DFT results

Task: estimate the optB88-vdW//rev-vdW-DF2 result for an atomic N adlayer on Si-terminated hexagonal MoSi2(10-11) (1.07 nm² cell) (remark: not checked against measurements; the surface itself rearranges).
Answer: E_form per adsorbate (mean, 14.1 nm⁻², N2(g) reference) -1.08 eV

Task: estimate the optB88-vdW//rev-vdW-DF2 result for adsorbed CH3C on the (111) surface of molybdenum (1.2 nm² cell) (remark: a forced packing, past saturation).
Answer: E_f per adsorbate at 11.6 nm⁻² (average, referenced to CH4(g) and H2(g)) 2.08 eV

Task: estimate the optB88-vdW//rev-vdW-DF2 result for the CHC* adlayer on β-Mo2N(001) (Mo/N termination) (1.08 nm² cell) (remark: not checked against measurements).
Answer: E_f per adsorbate at 9.3 nm⁻² (average, referenced to CH4(g) and H2(g)) 3.03 eV

Task: estimate the rev-vdW-DF2 result for an adlayer of CHC on Si-terminated TiSi(210) (axes b < c < a) (0.97 nm² cell) (remark: not checked against measurements; the surface itself rearranges).
Answer: E_f per adsorbate at 6.2 nm⁻² (average, referenced to CH4(g) and H2(g)) 3.12 eV, E_f per adsorbate at 7.2 nm⁻² (average, referenced to CH4(g) and H2(g)) 3.23 eV and E_f per adsorbate at 9.2 nm⁻² (average, referenced to CH4(g) and H2(g)) 3.42 eV

Task: estimate the rev-vdW-DF2 result for the (110) facet of RhAl, Al/Rh-terminated, with adsorbed Al atoms (1.01 nm² cell) (remark: not checked against measurements; lies above a mixture of thinner and denser layers in rev-vdW-DF2).
Answer: adsorbate formation energy averaged over the layer, 5.9 nm⁻², taking Al(s) as the zero of energy for Al -0.41 eV, adsorbate formation energy averaged over the layer, 7.9 nm⁻², taking Al(s) as the zero of energy for Al -0.40 eV and adsorbate formation energy averaged over the layer, 9.9 nm⁻², taking Al(s) as the zero of energy for Al -0.39 eV

Task: estimate the r2SCAN+rVV10//rev-vdW-DF2 result for an adlayer of CH2CHCH2 on Ir(111) (1.03 nm² cell).
Answer: E_f per adsorbate at 1.0 nm⁻² (average, referenced to CH4(g) and H2(g)) 1.67 eV, E_f per adsorbate at 1.9 nm⁻² (average, referenced to CH4(g) and H2(g)) 1.76 eV, E_f per adsorbate at 2.9 nm⁻² (average, referenced to CH4(g) and H2(g)) 1.85 eV, E_f per adsorbate at 3.9 nm⁻² (average, referenced to CH4(g) and H2(g)) 1.92 eV, E_f per adsorbate at 4.8 nm⁻² (average, referenced to CH4(g) and H2(g)) 2.29 eV and E_f per adsorbate at 6.8 nm⁻² (average, referenced to CH4(g) and H2(g)) 3.16 eV

Q: What does optB88-vdW//rev-vdW-DF2 give for an adlayer of PtCp on Si-terminated PtSi(011) (axes b < a < c) (1.58 nm² cell) (remark: not checked against measurements; the surface itself rearranges)?
A: The mean formation energy per adsorbate at 3.8 per nm², against Pt(s), CH4(g) and H2(g) is 5.17 eV and the mean formation energy per adsorbate at 4.4 per nm², against Pt(s), CH4(g) and H2(g) is 5.33 eV.

Q: What does rev-vdW-DF2 give for an adlayer of Me-amd on Rh(111) (1.57 nm² cell, Me-amd: N,N'-dimethylacetamidinate) (remark: not checked against measurements; a forced packing, past saturation)?
A: The ΔE_f per adsorbate at θ = 4.5 nm⁻² (ref. CH4(g), NH3(g), H2(g)) is 4.11 eV.

Q: What does r2SCAN+rVV10//rev-vdW-DF2 give for CHC overlayer on CsCl-structured RuSi(110) with both Ru and Si exposed (0.97 nm² cell) (remark: not checked against measurements; the surface itself rearranges)?
A: The E_f per adsorbate at 11.3 nm⁻² (average, referenced to CH4(g) and H2(g)) is 4.62 eV.

Task: estimate the RPBE//rev-vdW-DF2 result for an adlayer of CHC on Co/Si-terminated CoSi2(110) (1.21 nm² cell) (remark: not checked against measurements).
Answer: E_f per adsorbate at 0.8 nm⁻² (average, referenced to CH4(g) and H2(g)) 3.74 eV, E_f per adsorbate at 3.3 nm⁻² (average, referenced to CH4(g) and H2(g)) 3.83 eV, E_f per adsorbate at 4.9 nm⁻² (average, referenced to CH4(g) and H2(g)) 3.94 eV and E_f per adsorbate at 6.6 nm⁻² (average, referenced to CH4(g) and H2(g)) 4.08 eV

Task: estimate the rev-vdW-DF2 result for CHC adlayer on the Ni/Si-terminated NiSi(111) surface (1.16 nm² cell) (remark: not checked against measurements; the surface itself rearranges).
Answer: E_f per adsorbate at 10.4 nm⁻² (average, referenced to CH4(g) and H2(g)) 3.80 eV

Q: What does r2SCAN+rVV10//rev-vdW-DF2 give for adsorbed SiH3 on the (0001) surface of ruthenium (1.02 nm² cell) (remark: at best metastable in rev-vdW-DF2)?
A: The E_f per adsorbate at 2.0 nm⁻² (average, referenced to SiH4(g) and H2(g)) is -2.98 eV, the E_f per adsorbate at 2.9 nm⁻² (average, referenced to SiH4(g) and H2(g)) is -2.87 eV, the E_f per adsorbate at 3.9 nm⁻² (average, referenced to SiH4(g) and H2(g)) is -2.84 eV and the E_f per adsorbate at 4.9 nm⁻² (average, referenced to SiH4(g) and H2(g)) is -2.75 eV.

Task: estimate the rev-vdW-DF2 result for SiF-covered Si-terminated MnP-type RhSi(011) (cell setting b < a < c) (1.58 nm² cell) (remark: not checked against measurements).
Answer: ΔE_f per adsorbate at θ = 0.6 nm⁻² (ref. HF(g), SiH4(g), H2(g)) -1.85 eV, ΔE_f per adsorbate at θ = 2.5 nm⁻² (ref. HF(g), SiH4(g), H2(g)) -2.11 eV, ΔE_f per adsorbate at θ = 5.1 nm⁻² (ref. HF(g), SiH4(g), H2(g)) -2.02 eV, ΔE_f per adsorbate at θ = 7.6 nm⁻² (ref. HF(g), SiH4(g), H2(g)) -1.82 eV and ΔE_f per adsorbate at θ = 10.1 nm⁻² (ref. HF(g), SiH4(g), H2(g)) -1.61 eV

Task: estimate the optB88-vdW//rev-vdW-DF2 result for a layer of adsorbed NH2 on Si-terminated C49 TiSi2(021) (lattice parameters a < c < b) (1.36 nm² cell) (remark: not checked against measurements).
Answer: E_f per adsorbate at 0.7 nm⁻² (average, referenced to NH3(g) and H2(g)) -1.40 eV, E_f per adsorbate at 3.7 nm⁻² (average, referenced to NH3(g) and H2(g)) -1.06 eV, E_f per adsorbate at 5.2 nm⁻² (average, referenced to NH3(g) and H2(g)) -0.91 eV and E_f per adsorbate at 7.4 nm⁻² (average, referenced to NH3(g) and H2(g)) -0.76 eV

Task: estimate the optB88-vdW//rev-vdW-DF2 result for adsorbed CH3O on the (0001) surface of cobalt (0.85 nm² cell) (remark: not checked against measurements).
Answer: ΔE_f per adsorbate at θ = 8.2 nm⁻² (ref. CH4(g), H2O(g), H2(g)) 0.51 eV, ΔE_f per adsorbate at θ = 9.4 nm⁻² (ref. CH4(g), H2O(g), H2(g)) 0.65 eV and ΔE_f per adsorbate at θ = 10.6 nm⁻² (ref. CH4(g), H2O(g), H2(g)) 0.85 eV

Task: estimate the optB88-vdW//rev-vdW-DF2 result for an adlayer of Cp on Si-terminated NbSi2(10-12) (1.53 nm² cell) (remark: not checked against measurements).
Answer: E_f per adsorbate at 0.7 nm⁻² (average, referenced to CH4(g) and H2(g)) 5.09 eV, E_f per adsorbate at 1.3 nm⁻² (average, referenced to CH4(g) and H2(g)) 5.15 eV, E_f per adsorbate at 2.0 nm⁻² (average, referenced to CH4(g) and H2(g)) 5.23 eV, E_f per adsorbate at 2.6 nm⁻² (average, referenced to CH4(g) and H2(g)) 5.29 eV, E_f per adsorbate at 3.3 nm⁻² (average, referenced to CH4(g) and H2(g)) 5.35 eV and E_f per adsorbate at 3.9 nm⁻² (average, referenced to CH4(g) and H2(g)) 5.45 eV